Simulation summary

Q: What does r²SCAN+rVV10 give for C2H4/(2×2)-O/Ir(111) with a quarter monolayer of fcc-site O (undissociated, 0.98 molecules/nm²)?
A: The shortest adsorbate–surface C–Ir distance is 2.19 Å, the largest C-C bond length change upon adsorption is 0.075 Å and the largest-magnitude change in C-H bond length on adsorption (signed) is -0.001 Å.